MoO$_2$Br–Br bond-breaking step MoO$_2$Br$_2$* → MoO$_2$Br* + Br* on Si-terminated Mo$_3$Si(110) with 3.7 N(CH$_3$)$_2$ nm⁻² preadsorbed, simulation cell of 1.35 nm² in the surface plane by harmonic transition-state theory on r2SCAN+rVV10//rev-vdW-DF2 (remark: the same calculation in rev-vdW-DF2 missed its lab check on clean surfaces' barriers; the barrier may be too high, as the path starts above the reactants' lowest state; the layer rearranges into a higher form than its reference, and a lower one may exist; the search may have missed a lower arrangement of the layer; may be too fast, as any rise to the separated fragments isn't counted) → common logarithm of the reaction probability per surface collision from the gas phase at 300 °C, layer blocking not included 0.0